DFT results

Q: What does PBEsol give for intermetallic Pd8Sn3 [C2/m, #12]?
A: The theoretical band gap is 0.00 eV.